First-principles data

Crystal & Space group & System & Functional & Remark & Result \\
\hline
gaseous SiMe2Ph & - & name: dimethyl(phenyl)silicon & G0W0@ωB97X-D3(BJ)//ωB97X-D3(BJ) & not checked against measurements & IE of occupied level 7, numbered from the top with degenerate levels merged 12.6 eV; IE of occupied level 8, numbered from the top with degenerate levels merged 13.0 eV; IE of occupied level 9, numbered from the top with degenerate levels merged 13.9 eV; IE of occupied level 10, numbered from the top with degenerate levels merged 14.4 eV; IE of occupied level 11, numbered from the top with degenerate levels merged 14.4 eV; IE of occupied level 12, numbered from the top with degenerate levels merged 14.9 eV \\
InAl3P4 & P-43m & Si incorporated on the P sublattice, an ordered alloy & r2SCAN & - & silicon Bader net charge at a total defect charge of 0 -1.72 e; silicon Bader net charge at a total defect charge of -1 -1.90 e \\
interstitial H in non-crystalline InGaZnO4 & - & 168-atom sample no. 8 & r2SCAN + transition-state theory & a learned potential made the glass; the activation energy is too high, to judge by measurements; corrected for the glass's own relaxation & log10 of the diffusion prefactor in cm²/s (charge +1, 100 to 400 °C) -2.2 \\
pre-reactive complex of the gas-phase protonolysis reaction Al(N(CH3)2)3 + CH3SH -> Al(N(CH3)2)2(CH3S) + HN(CH3)2 & - & singlet & r2SCAN-D4//ωB97X-D3(BJ) & not checked against measurements & enthalpy minus the summed enthalpies of the isolated reactants, all at 298 K -46.3 kJ mol⁻¹ \\
reaction HCOOH* → HCO* + OH* on Ru(0001) precovered with 1.9 chd per nm² & - & 1.59 nm² cell, chd: 1,3-cyclohexadiene & r2SCAN+rVV10//rev-vdW-DF2 & the same calculation in rev-vdW-DF2 missed its lab check on clean surfaces' barriers; the clean surface's cell may differ in width & transition-state energy relative to that on the clean surface, both referenced to the gas phase 0.13 eV \\
outward O diffusion at ZrSi2(021) (Si-terminated) & - & axes c < a < b, the most weakly bound atom of an adsorbed layer of 4.9 O atoms/nm² (3 per cell), with the others left on the surface, from its most stable site 2.58 to 5.16 Å deep to that up to 2.58 Å deep & BEEF-vdW on rescaled rev-vdW-DF2 geometries & not checked against measurements & overall energy barrier without zero-point correction 0.51 eV \\
Ru2Al3 & I4/mmm & W diffusion by exchange with a vacancy, on Al's site, paired with a vacancy of Al & r2SCAN & not checked against measurements & impurity–vacancy binding energy (positive if attractive) 0.23 eV \\
rhombohedral LaAlO3 & - & complex formed by Mg incorporated on the Al sublattice and a vacant O site, in its lowest form at each charge & r2SCAN & rough, as the host's stress is far from linear; not checked against measurements & rate of change with pressure of ET − EV for the (+1/0) level -1 meV/GPa; shift per unit pressure of the (+1/0) trap depth measured from the conduction band edge, EC − ET -5 meV/GPa \\
Si(100)-(2×1), with one Cl on each dimer atom & - & I atom (bonded to Si of the surface) of reacted TiI4 (split into ClI3Ti (with Cl from the slab, with no bond to the surface) and I (on Si)), coverage 0.85 per nm² & r2SCAN ΔSCF on r2SCAN+rVV10 geometries & its lab check passed, but had no case like this; other products may be lower & EB(I 3d5/2) (adsorbate-free surface E_vac = 0, calibrated to one experimental line) 625.00 eV \\
β-Si3N4 & P63/m & Hg incorporated on the Si sublattice, charge +1, spin 3/2, about C1 symmetry, nucleus: Si with 4 N at 1.71 to 1.74 Å, 3.66 Å from the atom with the most spin & DD-PBE0 on HSE06 geometries & the ground state is unsure & Voronoi spin population of the atom 0.002 electrons \\
1T-HfS2 & P-3m1 & Ag on Hf's site & DD-RSH-CAM & a lower state may be missing & luminescence band width at 300 K for capture of an electron by the defect with charge -1 0.39 eV \\
HfZrO4 & P21 & interstitial Cr, an ordered alloy & r2SCAN & - & shortest Cr–O bond length, q = +5 1.71 Å; shortest Cr–O bond length, q = +4 1.83 Å; shortest Cr–O bond length, q = +3 1.89 Å; shortest Cr–O bond length, q = +2 1.93 Å; shortest Cr–O bond length, q = -1 1.96 Å; shortest Cr–O bond length, q = -2 2.00 Å \\
amorphous In-Ga-Zn oxide (In:Ga:Zn = 1:1:2) & - & O atom (bonded to 1 In, 1 Ga and 2 Zn at 1.85 to 2.23 Å), defect-free, quenched sample 7 & HSE06 on r2SCAN geometries & such values missed their lab check; a learned potential made the glass & ¹⁷O NMR quadrupolar coupling parameter C_Q -3.29 MHz \\
the aqueous cleavage of the Si-N bond of SiF3-NHCH3 (a cluster model of SiCN) by OH⁻ & - & 3 further explicit waters, etchant at 1 mol/L, associative path & ωB97M-V/C-PCM//B3LYP-D4 & this method missed its lab check & relative Gibbs energy of TS4 (Si-N bond breaking, 25 °C, separated reactants set to zero) -60.4 kJ mol⁻¹; Gibbs free energy change from the separated reactants to the product complex at 25 °C -113.8 kJ mol⁻¹ \\
Zn-W codoped zincblende GaN with 6.25% and 2.08% of the cations replaced, respectively & - & stress-free, one quasi-random Ga44Zn3WN48 cell & PBEsol & not checked against measurements & a lattice parameter 4.510 Å \\
the aqueous cleavage of the Si-Si bond of SiH3-SiH3 (a cluster model of silicon) by F⁻ & - & 6 further explicit waters, etchant at 1 mol/L, associative path & DLPNO-CCSD(T)/CBS//B3LYP-D4 plus ωB97M-V/SMD solvation & this method missed its lab check; no saddle was found, so a constrained structure stands in for it & Gibbs free energy of TS2 (Si–Si bond cleavage) relative to the separated reactants at 25 °C 86.1 kJ mol⁻¹; relative Gibbs energy of the third transition state (Si-O bond formation, 25 °C, separated reactants = 0) 86.1 kJ mol⁻¹ \\
ferroelectric LiNbO3 & R3c & Cd on Li's site & r2SCAN & - & unpaired-electron count n_unp at a net charge of +1 0.0; unpaired-electron count n_unp at a net charge of 0 1 \\
reaction SiH3CH3* → CH3* + SiH3* on Si-terminated tetragonal MoSi2(112) precovered with 3.6 (Cp) per nm² & - & 1.65 nm² cell & r2SCAN+rVV10//rev-vdW-DF2 & not checked against measurements; the layer rearranges into a higher form than its reference, and a lower one may exist; the search may have missed a lower arrangement of the layer & reaction energy for separately adsorbed reactants and products -0.22 eV \\
bare W(110) & - & surface W atom (bonded to 10 W, and to N of the adsorbate; 0.1 Å above the adsorbate-free surface's top heavy atom) beside intact adsorbed NF3, coverage 0.88 per nm² & r2SCAN ΔSCF on r2SCAN+rVV10 geometries & its lab check passed, but had no case like this; at best metastable, as a reacted form is lower & W 4f7/2 BE (vs. EF, one-point calibration to experiment) 31.18 eV; W 4f7/2 core-level shift with respect to the substrate line -0.21 eV; W 4f7/2 XPS shift due to initial-state effects, measured from the substrate's own peak -0.06 eV; final-state component of the W 4f7/2 CLS (referenced to the substrate line) -0.15 eV \\
a-GaZnO (Ga:Zn = 1:5) & - & Zn atom (bonded to 4 O; 3.64 Å from the defect) at interstitial H (charge -1; as H on metal; nearest metals Zn at 1.6 Å, Zn at 1.7 Å, Zn at 3.1 Å, Zn at 3.5 Å and Ga at 3.5 Å) & r2SCAN & not checked against measurements; a learned potential made the glass; usually not the lowest form at this charge; includes a lasting rearrangement of the glass; without the cell's charged background, about 0.2 eV higher per unit of positive charge; with the core hole its sign may differ & initial-state chemical shift of the Zn 1s binding energy from its mean in the defect-free film 0.27 eV; initial-state ΔBE(Zn 1s) vs. the same atom without the defect -0.02 eV \\
reaction Ni(iPr-amd)2* → Ni(iPr-amd)* + iPr-amd* on Al/Ni-terminated NiAl(110) precovered with 12.2 Al per nm² & - & 1.64 nm² cell, iPr-amd: N,N'-diisopropylacetamidinate & harmonic transition-state theory on r2SCAN+rVV10//rev-vdW-DF2 & the same calculation in rev-vdW-DF2 missed its lab check on clean surfaces' barriers; the surface itself rearranges; the saddle has no imaginary mode on a rigid slab; may be too fast, as any rise to the separated fragments isn't counted & log10 of the rate constant of the forward reaction in s⁻¹ at 200 °C 8.8; log10 of the rate constant of the forward reaction in s⁻¹ at 300 °C 9.5; log10 of the rate constant of the forward reaction in s⁻¹ at 400 °C 9.9 \\
zinc blende SiC & - & Ga incorporated on the C sublattice, charge +1, 2 unpaired electrons, no free-carrier scattering, 1e20 defects/cm³ & r2SCAN + T-matrix and Boltzmann transport & this method missed its lab check on dopants that give free carriers; the defect's scattering is probably a little low; leaves out scattering by the defect's spin or reorientation; may not be converged in the phonon mesh; rough, as its electronic state depends on the k-points & decrease in the lattice contribution to the thermal conductivity at 300 K 67 %; defect-induced thermal resistivity at 300 K 4.1 m K/kW \\
amorphous In-Ga-Zn oxide (In:Ga:Zn = 4:1:1) & - & O atom (neighbours Ga at 1.83 Å (which has 4 O), In at 2.06 Å (5 O), In at 2.11 Å (5 O); 2.66 Å from the defect) at an O vacancy (charge +2; the missing O was bonded to 2 In and 1 Ga; nearest metals In at 2.3 Å, Ga at 2.6 Å, In at 2.8 Å, Zn at 3.0 Å and In at 3.8 Å) & HSE06 on r2SCAN geometries & such values missed their lab check; a learned potential made the glass & ¹⁷O NMR quadrupolar coupling parameter C_Q 5.58 MHz; asymmetry parameter η of the electric field gradient tensor 0.25 \\
Mo3Si & Pm-3n & Cr3Si-type structure, in shear on (011) along [100], other stresses relaxed & r2SCAN & - & lowest Christoffel eigenvalue ρv² over all propagation directions at 17.5% shear strain 73.0 GPa; lowest Christoffel eigenvalue ρv² over all propagation directions at 24.5% shear strain 31.6 GPa \\
a-GaZnO (Ga:Zn = 2:1) & - & O atom (bonded to 2 Ga and 1 Zn at 1.82 to 1.91 Å), defect-free, quenched sample 8 & HSE06 on r2SCAN geometries & such values missed their lab check; a learned potential made the glass & ¹⁷O NMR quadrupolar coupling parameter C_Q 4.65 MHz \\
atomic B on the Si-terminated tetragonal WSi2(112) surface & - & 1.2 B atoms/nm², most stable site & rev-vdW-DF2 & metastable, as a structure with a displaced host atom lies lower & largest shift in a host atom's position 0.46 Å; lattice distortion energy of the host 0.47 eV \\
3R-MoS2 & - & K incorporated on the Mo sublattice & r2SCAN+rVV10 with HSE06 band edges & - & 0–0 transition energy for hole capture starting from charge state -2 0.83 eV; structural relaxation energy after a defect of charge -2 captures a hole 0.04 eV; emission FWHM at 300 K for hole capture in charge state -2 0.11 eV \\
reaction Rh(acac)(cod)* + H* → Rh(cod)* + Hacac* on Rh(211) & - & Hacac: acetylacetone (enol), acac: acetylacetonate, cod: 1,5-cyclooctadiene & harmonic transition-state theory on optB88-vdW//rev-vdW-DF2 & the same calculation in rev-vdW-DF2 missed its lab check on barriers; a lower path, on which other bonds change too, may exist; the barrier may be far too high, as the path may not begin at the reactant's lowest pose; only an estimate, as no saddle converged & log10 of the forward rate constant in s⁻¹ at 200 °C, per site at unit coverages 5.1; log10 of the forward rate constant in s⁻¹ at 300 °C, per site at unit coverages 6.7; log10 of the forward rate constant in s⁻¹ at 400 °C, per site at unit coverages 7.8; log10 of the site-normalized backward rate constant in s⁻¹ at unit coverages, 300 °C 2.7 \\
one F atom on free-standing monolayer h-BN with a Stone-Wales defect & - & the relaxed defect's two sides differ, and one is called the upper, where it lands from below & r2SCAN+rVV10 & the atom heals the defect & height above the mid-plane of the sheet -2.00 Å; AIM atomic charge q(F) -0.85 e; site-projected magnetic moment of F inside its PAW sphere 0.06 μB; shortest guest–sheet F–B distance 1.37 Å; maximum displacement magnitude u_max among sheet atoms 0.80 Å; total magnetic moment 1 μB \\
β-Ga2O3 & - & Cr incorporated on the Ga sublattice, charge +3, on the Ga site with 4 O at 1.84 to 1.87 Å & r2SCAN & - & average Bader charge of 2 Ga atoms 3.5 Å from the defect center 2.00 e; Ga Bader charge (one atom, 3.6 Å from the defect center) 1.99 e \\
CH2CH2OH adsorbed on Mo(110) precovered with 10.7 CO per nm² & - & 1.12 nm² cell & rev-vdW-DF2 & this method missed its lab check on clean surfaces & formation energy w.r.t. CH4(g) + H2O(g) + H2(g) 1.90 eV; adsorption energy relative to that on the clean surface (positive = destabilized) 1.00 eV \\
NiSi2 & Fm-3m & Sc incorporated on the Si sublattice & r2SCAN & not checked against measurements & solution energy of Sc relative to bulk Sc and bulk Si -0.68 eV \\